DFT results

formula & case & method & remark & open-circuit longitudinal sound velocity along the c axis [km/s] \\
\hline
Y-doped wurtzite Al$_{0.83}$Sc$_{0.17}$N with Y on 16.7% of cation sites & stress-free, one quasi-random Al32Sc8Y8N48 cell & PBEsol & - & 8.13 \\
wurtzite-type Al$_{0.67}$Sc$_{0.33}$N containing Si at 12.5% of cation sites and charge-balancing cation vacancies at 4.17% of cation sites & stress-free, one quasi-random Al24Sc16Si6N48 cell & LDA & - & 8.57 \\
B-doped wurtzite AlN with B on 20.8% of cation sites & stress-free, one quasi-random Al38B10N48 cell & LDA & - & 11.24 \\
Sb-doped wurtzite AlN with Sb on 33.3% of cation sites & stress-free, one quasi-random Al32Sb16N48 cell & r2SCAN+rVV10 & the gap is narrow, which makes responses unsure & 7.39 \\
wurtzite AlN with Ti on 4.17% of the cation sites and C on 4.17% of the anion sites & stress-free, one quasi-random Al46Ti2C2N46 cell & r2SCAN & - & 10.85 \\
Lu-doped wurtzite Al$_{0.75}$Sc$_{0.25}$N with Lu on 12.5% of cation sites & stress-free, one quasi-random Al30Sc12Lu6N48 cell & HSE06 & - & 7.57 \\
(Mg, Ge)-codoped w-GaN with Mg on 12.5% and Ge on 12.5% of cation sites & stress-free, one quasi-random Ga36Mg6Ge6N48 cell & LDA & not checked against measurements & 7.98 \\
Sc-doped wurtzite GaN with Sc on 66.7% of cation sites & stress-free, one quasi-random Sc32Ga16N48 cell & HSE06 & not checked against measurements & 7.22 \\